Within r²SCAN+rVV10, As1 In1 Mg1 Te1 (space group R3m) is found to have a magnetization M of 0.0 μ_B/atom. Cl6 Mg2 Ru1 (space group C2/m) was studied in DFT-r2SCAN, where its average volume per atom equals 22 Å^3/atom. Within DFT-HSE06, CaBe2As2 (space group I4/mmm) is found to have a calculated minimum direct energy gap of 1.26 eV and a calculated fundamental gap including spin–orbit effects of 1.13 eV. KZn4P3 (space group Cmcm) was studied in DFT-r2SCAN, where its enthalpy of formation equals -0.4 eV atom⁻¹. Na8 O24 S6 Si1 (space group P-3) was studied in DFT-HSE06, where its calculated minimum direct energy gap equals 7.45 eV. Within DFT-HSE06, Dy1 Rb1 Te2 (space group R-3m) (remark: 4f moments left out) is found to have a magnetization M of 0.0 μ_B/atom. Ge1 K2 Pt8 (space group Amm2) was studied in DFT-PBEsol, where its incompressibility equals 147 GPa. MnCoAs2 (space group P-6m2) was studied in DFT-r2SCAN, where its modulus of elasticity in shear equals 55 GPa and its elastic modulus equals 141 GPa. Ge1 Te5 Y6 (space group P-3m1) was studied in DFT-HSE06, where its calculated E_gap equals 0.0 eV. Bi3 Ga5 O12 (space group P1) was studied in DFT-r2SCAN, where its calculated E_gap equals 2.9 eV. Within r²SCAN+rVV10, Ba2 Gd2 O5 (space group P4mm) is found to have a magnetization M of 0.0 μ_B/atom. Within r²SCAN+rVV10, As1 Te2 (space group C2/m) is found to have an average volume per atom of 31 Å^3/atom.